DFT results

hybrid DFT (HSE06) gives a vacancy of Si next to interstitial H in 3C-SiC [F-43m] (3C polytype, charge 0, spin 3/2, about C3v symmetry, nucleus: C with 4 Si at 1.88 to 1.89 Å, 2.91 Å from the atom with the most spin, mean of 6 alike) (remark: a state with opposed spins is lower; not HSE06's ground state) a smallest-magnitude principal value of the ¹³C hyperfine tensor of 4.44 MHz, a middle principal component of the carbon-13 HFC tensor (ordered by magnitude) of 4.49 MHz, an A(¹³C) principal value (largest in magnitude) of 9.15 MHz and a core-polarization contribution to the ¹³C isotropic hyperfine coupling constant of -1.50 MHz. hybrid DFT (HSE06) gives Cl on a lattice site (ClC) in cubic diamond (C) (charge +1, spin 1, about C2v symmetry, nucleus: C with 3 C at 1.48 Å and 1 Cl at 2.03 Å, with the most spin, mean of 2 alike) a smallest-magnitude principal value of the ¹³C hyperfine tensor of 24.1 MHz, a middle principal component of the carbon-13 HFC tensor (ordered by magnitude) of 24.6 MHz, an A(¹³C) principal value (largest in magnitude) of 140 MHz and a core-polarization contribution to the ¹³C isotropic hyperfine coupling constant of -46.5 MHz. hybrid DFT (HSE06) gives a C–vacancy defect pair (CSi–VSi) in α-quartz SiO2 [P3_221] (charge -3, spin 1/2, about C1 symmetry, nucleus: C with 3 O at 1.20 to 1.35 Å, part of the defect, 6.07 Å from the atom with the most spin) (remark: HSE06, which gave the structure, may spread the hole too far) a smallest-magnitude principal value of the ¹³C hyperfine tensor of -0.04 MHz, a middle principal component of the carbon-13 HFC tensor (ordered by magnitude) of -0.09 MHz, an A(¹³C) principal value (largest in magnitude) of 0.13 MHz and a core-polarization contribution to the ¹³C isotropic hyperfine coupling constant of 0.00 MHz. hybrid DFT (HSE06) gives a C–C defect pair (CO–CO) in m-HfO2 (charge -1, spin 1/2, on the O site with 4 Hf at a mean 2.20 Å and the O site with 3 Hf at a mean 2.08 Å, about C1 symmetry, nucleus: C with 1 C at 1.47 Å and 3 Hf at 2.14 to 2.23 Å, part of the defect and with the most spin) a smallest-magnitude principal value of the ¹³C hyperfine tensor of -7.58 MHz, a middle principal component of the carbon-13 HFC tensor (ordered by magnitude) of -8.51 MHz, an A(¹³C) principal value (largest in magnitude) of 91.5 MHz and a core-polarization contribution to the ¹³C isotropic hyperfine coupling constant of -37.9 MHz.